Simulation summary

LaAlH₆ in R3̄m by r²SCAN -> ρ_calc 3.70 g/cc, energy above the lowest-energy combination of other phases -52 meV atom⁻¹, atomisation energy per atom 3.12 eV/atom
WCo₂ZnAl₄ in I4/mmm by r²SCAN -> ρ_calc 7.61 g/cc, atomisation energy per atom 4.46 eV/atom, DOS at the Fermi level 0.09 per eV per atom
TmNi₂Al₃ in P6/mmm by GGA-PBE -> ρ_calc 6.47 g/cc, energy above the lowest-energy combination of other phases -7 meV atom⁻¹, DOS at the Fermi level 0.39 per eV per atom
MgBi in R-3m by r2SCAN+rVV10 -> ρ_calc 6.84 g/cc, atomisation energy per atom 2.39 eV/atom, DOS at the Fermi level 0.015 per eV per atom